Task: estimate the Stillinger-Weber (force field) result for Cd4SSeTe2 (P-42m, tetragonal).
Answer: lowest optical phonon at the zone centre (negative if imaginary) 78.51 cm⁻¹

Task: estimate the vdW-DF2 result for Mg2LaZn2 (I4/mmm) (-1% biaxial strain in the (110) plane) (remark: doubtful: the differences between the cells may be largely numerical noise or rounding).
Answer: lowest optical phonon at the zone centre (negative if imaginary) 65.95 cm⁻¹

Task: estimate the r2SCAN meta-GGA result for In4P3Sb (Amm2, orthorhombic).
Answer: lowest optical phonon at the zone centre (negative if imaginary) 37.56 cm⁻¹

Q: What does SevenNet-0 (machine-learned potential) give for InZnSr4 (P4/mmm, tetragonal)?
A: The lowest optical phonon at the zone centre (negative if imaginary) is 19.26 cm⁻¹.

Q: What does DFT (PBEsol) give for Au2Nb (P6/mmm, hexagonal)?
A: The lowest optical phonon at the zone centre (negative if imaginary) is 56.53 cm⁻¹.

Task: estimate the DFT (PBEsol) result for zircon-type GdAsO4.
Answer: lowest optical phonon at the zone centre (negative if imaginary) 82.60 cm⁻¹

Task: estimate the HSE06 hybrid DFT result for InPdTiMg (F-43m, cubic).
Answer: lowest optical phonon at the zone centre (negative if imaginary) 65.45 cm⁻¹

Task: estimate the PET-MAD-S 1.6 (machine-learned potential) result for RuTi3 (Immm, orthorhombic) ((001) biaxial strain, ε = -1%).
Answer: lowest optical phonon at the zone centre (negative if imaginary) 172.6 cm⁻¹